| formula | space group | theory | result |
|---|---|---|---|
| Zr6NiIn2 | P-62m, no. 189 | PBEsol | elastic stiffness constant C33 159.8 GPa; elastic stiffness constant C44 44.09 GPa; ν (Hill average) 0.319; polycrystalline longitudinal sound velocity 4.787 km/s; transverse sound velocity v_t of the polycrystalline aggregate 2.470 km/s; elastic Debye temperature θ_D 299.1 K |
| Cu2ZnSiSe2Te2 | Fmm2, no. 42 | PBEsol | lowest zone-center optical phonon frequency (negative if imaginary) 53.02 cm-1; average κ_L at room temperature 6.179 W/mK; orientation-averaged phonon thermal conductivity at room temperature for isotopically pure material 6.292 W/mK |
| Sn3PbS3Se | Cm, no. 8 | PET-OMat-S (machine-learned potential) | G_VRH 15.24 GPa; Young's modulus (Voigt–Reuss–Hill average) 39.81 GPa; largest normal-mode wavenumber at the simulation cell's Brillouin-zone center 205.9 cm-1; ν (Hill average) 0.306; polycrystalline longitudinal sound velocity 3.068 km/s; transverse sound velocity v_t of the polycrystalline aggregate 1.622 km/s |
| PdGe (palladium monogermanide) | P213, no. 198 | HSE12s | lowest zone-center optical phonon frequency (negative if imaginary) 56.38 cm-1 |